First-principles data

Task: estimate the LDA result for a neutral Se vacancy (site 3 of 3) in monoclinic Hg2Cd2SSe3 in Pm, No. 6 (vs. pure elements, 32 atoms/cell) (remark: doubtful: it includes the strain energy of another functional's geometry).
Answer: formation energy 2.3 eV

Q: What does r²SCAN give for a neutral Pd vacancy (8-fold site) in tetragonal Al4Pd2LaSi in P4/nmm, No. 129 (vs. pure elements, 32 atoms/cell)?
A: The formation energy is 3.3 eV.

Task: estimate the r²SCAN result for a neutral Al-on-Au antisite (8-fold site) in YAu2Al4Si in P4/nmm (32-atom cell, from the pure elements).
Answer: formation energy 2.6 eV

Q: What does optB88-vdW give for a neutral Hf antisite on the Zr site (next to 2 C and 4 N) in triclinic Zr3Hf3CN3 in P1, No. 1 (vs. pure elements, 30 atoms/cell) (remark: doubtful: it includes the strain energy of another functional's geometry)?
A: The formation energy is 0.1 eV.

Q: What does r²SCAN give for a neutral P vacancy (site 2 of 5) in rhombohedral Ga8P5As3 in R3m, No. 160 (vs. pure elements, 48 atoms/cell)?
A: The formation energy is 3.9 eV.

Task: estimate the rev-vdW-DF2 result for a neutral H interstitial in Cu4Al3 in R-3 (28-atom cell, Al-rich) (remark: doubtful: it includes the strain energy of another functional's geometry).
Answer: formation energy 1.4 eV

Task: estimate the MACE-MPA-0 (machine-learned potential) result for a neutral S-on-Pt antisite (site 2 of 2) in HfSnPt2S8 in P1 (24-atom cell, from the pure elements) (remark: doubtful: it includes the strain energy of another functional's geometry).
Answer: formation energy 2.9 eV

Task: estimate the HSE06 result for a neutral Al antisite on the Co site (site 2 of 3) in orthorhombic AlCoNb in Amm2, No. 38 (vs. pure elements, 36 atoms/cell) (remark: doubtful: it includes the strain energy of another functional's geometry).
Answer: formation energy -0.7 eV

Task: estimate the r²SCAN+SOC result for a neutral V vacancy (site 1 of 2) in V3Sn in P4/mmm (32-atom cell, V-rich) (remark: doubtful: it includes the strain energy of another functional's geometry).
Answer: formation energy 2.3 eV

Q: What does r²SCAN+rVV10 give for a neutral Pd-on-Fe antisite in Fe4PtPd3 in Cmmm (32-atom cell, from the pure elements) (remark: doubtful: it includes the strain energy of another functional's geometry)?
A: The formation energy is 0.0 eV.

Task: estimate the PET-OMAD-S (machine-learned potential) result for a neutral W antisite on the Mo site in triclinic Mo2WSn2S10 in P1, No. 1 (vs. pure elements, 30 atoms/cell) (remark: doubtful: it includes the strain energy of another functional's geometry).
Answer: formation energy 0.2 eV

Task: estimate the r²SCAN+D3(BJ)+SOC result for a neutral Sn vacancy in hexagonal ZnSnSe2 in P6_3mc, No. 186 (vs. pure elements, 32 atoms/cell) (remark: doubtful: it includes the strain energy of another functional's geometry).
Answer: formation energy 1.9 eV

Q: What does PBEsol give for a neutral Al vacancy (next to 10 Al and 2 Cr) in tetragonal Al8Cr in I4/mmm, No. 139 (Cr-rich case, periodic cell with 27 atoms)?
A: The formation energy is 0.7 eV.

Q: What does r²SCAN+rVV10 give for a neutral C vacancy in orthorhombic GaNi2Ca2C in Immm, No. 71 (vs. pure elements, 24 atoms/cell)?
A: The formation energy is 1.2 eV.

Task: estimate the HSE06 result for the neutral Li interstitial in zinc-blende magnesium sulfide (Mg-rich case, periodic cell with 54 atoms) (remark: doubtful: it includes the strain energy of another functional's geometry).
Answer: formation energy 0.9 eV

Task: estimate the HSE06 result for a neutral C interstitial in V2MoFe in P4/mmm (32-atom cell, from the pure elements) (remark: doubtful: it includes the strain energy of another functional's geometry).
Answer: formation energy -0.6 eV

Q: What does r²SCAN give for a neutral Se vacancy in a sheet of La2SeSTe4 (vs. pure elements, 32 atoms/cell) (remark: doubtful)?
A: The formation energy is 4.1 eV.

Q: What does PBEsol give for a neutral Se vacancy in tetragonal Li2K2SeTe in P4mm, No. 99 (vs. pure elements, 48 atoms/cell)?
A: The formation energy is 4.3 eV.

Q: What does r²SCAN give for a neutral In antisite on the Sr site in tetragonal InSr2 in I4/mmm, No. 139 (In-rich case, periodic cell with 27 atoms)?
A: The formation energy is -0.1 eV.

Q: What does PET-OMAD-S+D3(BJ) (machine-learned potential) give for a neutral Cs vacancy (site 1 of 2) in triclinic Cs2GeSe4 in P-1, No. 2 (vs. pure elements, 28 atoms/cell)?
A: The formation energy is 3.6 eV.

Task: estimate the PBEsol result for a neutral Ti vacancy in cubic AuNi4Ti in F-43m, No. 216 (vs. pure elements, 24 atoms/cell).
Answer: formation energy 4.8 eV

Task: estimate the PET-OMat-S (machine-learned potential) result for the neutral B interstitial in tetragonal ZnSc2Y in P4/mmm, No. 123 (vs. pure elements, 32 atoms/cell).
Answer: formation energy 0.0 eV

Q: What does r²SCAN give for a neutral Al antisite on the Zn site in triclinic Al4Zn4Mg5 in P-1, No. 2 (vs. pure elements, 26 atoms/cell)?
A: The formation energy is 0.4 eV.

Task: estimate the r²SCAN result for a neutral Cu vacancy (site 4 of 4) in triclinic Cu7Au3 in P-1, No. 2 (Cu-rich case, periodic cell with 30 atoms).
Answer: formation energy 0.7 eV

Q: What does WC give for a neutral Zn vacancy in rhombohedral Al4ZnMgO8 in R3m, No. 160 (vs. pure elements, 56 atoms/cell) (remark: doubtful: it includes the strain energy of another functional's geometry)?
A: The formation energy is 5.1 eV.

Task: estimate the r²SCAN result for a neutral Si antisite on the Ni site (4-fold site) in tetragonal ZnNi3La2Si4 in P-4m2, No. 115 (vs. pure elements, 30 atoms/cell).
Answer: formation energy 0.4 eV

Task: estimate the r²SCAN+SOC result for a neutral Ge-on-Pt antisite (site 3 of 3) in Pt5NiGe3 in Cm (27-atom cell, from the pure elements) (remark: doubtful: it includes the strain energy of another functional's geometry).
Answer: formation energy 1.9 eV

Task: estimate the PET-OMat-S (machine-learned potential) result for a neutral native K interstitial in monoclinic KHBrI in Pm, No. 6 (vs. pure elements, 48 atoms/cell).
Answer: formation energy -1.5 eV

Task: estimate the r²SCAN+rVV10 result for a neutral Ni antisite on the Sn site (6-fold site) in monoclinic Sn2Ni3CuSb in Cm, No. 8 (vs. pure elements, 35 atoms/cell).
Answer: formation energy 1.9 eV

Task: estimate the SevenNet-l3i5 (machine-learned potential) result for a neutral Ni vacancy (site 1 of 4) in Zr3Ni8Al in Cm (36-atom cell, from the pure elements).
Answer: formation energy 1.5 eV

Task: estimate the r²SCAN-L result for a neutral W antisite on the Rh site (next to 12 Rh) in cubic Rh7W in Fm-3m, No. 225 (Rh-rich case, periodic cell with 32 atoms) (remark: doubtful).
Answer: formation energy -0.2 eV

Task: estimate the PET-OMAD-S (machine-learned potential) result for a neutral Pd-on-Ga antisite in PdGa4Al in I4/mcm (24-atom cell, from the pure elements).
Answer: formation energy -0.9 eV